Computed values

| Compound | Symmetry | Case | Method | Remark | Result |
|---|---|---|---|---|---|
| TiWNi6 | P4/mmm | (112) surface | r2SCAN meta-GGA | on (112), next to Ni and W | final-state energy for H2S dissociation onto adjacent sites (r2SCAN) -2.30 eV |
| monoclinic TmKBr4 | C2/c | - | HSE06 hybrid DFT | 4f levels left out | calculated Eg (direct) 5.42 eV |
| defect chalcopyrite cadmium indium telluride | I-4 | (101) facet | r2SCAN meta-GGA | - | γ_surf 0.34 J/m² |
| K2B2Se7 | C2/c | - | r2SCAN meta-GGA | - | ΔHf -0.61 eV atom⁻¹ |
| monoclinic BaLiBS3 | P2_1/c | anion: S | r2SCAN meta-GGA | - | hydrolysis energy (forming H2S) -1.04 eV per H₂O |
| AlVO4 | P-1 | - | HSE06 hybrid DFT | - | calculated band gap Eg 4.72 eV |
| CaLu2Co9 | R-3m | (0001) surface | r2SCAN meta-GGA | - | γ_surf 1.88 J/m² |
| orthorhombic Sc2YO4 | Cmcm | - | r²SCAN+rVV10 | - | ΔHf -3.72 eV atom⁻¹ |